Simulation summary

With rev-vdW-DF2, we obtain for the band of the Si-O stretch of O bonded to Ru and Si (mixed with the motion of the slab's own bonds; one mode per cell) at the reacting site after the step O-H* + RuCp2 → O-Ru(C5H5)* + CpH on α-cristobalite SiO₂(101) surface with 4.9 single silanol groups per nm² (1.6 nm² cell) (remark: the product may have lower forms) an avg. bond length (stretching bonds) of 1.605 Å.
Calculations on the band of the Si-H stretch of SiH bonded to three Si (2 modes per cell) at the reacting site before the step SiH3* → SiH* + H2(g) (at two bonded surface atoms (Ge-SiH3 and Ge-H)) on H/Si(110) (H-capped everywhere but the reacting site) (1.3 nm² cell) with r²SCAN+rVV10 yield an avg. bond length (stretching bonds) of 1.494 Å and a bond-projected interatomic force constant in Cartesian coordinates of 15.8 eV/Å².
With r²SCAN+rVV10, we obtain for the band of the antisymmetric N-H stretch of NH2 bonded to Si (2 modes per cell) at the reacting site after the step N-MoF5* + NH3 → N-MoF4(NH2)* + HF (earlier: MoF6 binds at N-H and loses F as HF; one surface proton had also moved) on β-Si₃N₄(0001) with NH₂ and NH coverages of 6.0 and 6.0 nm⁻² (1.5 nm² cell) (remark: the product may have lower forms) an avg. bond length (stretching bonds) of 1.011 Å and a bond-projected interatomic force constant in Cartesian coordinates of 42.0 eV/Å².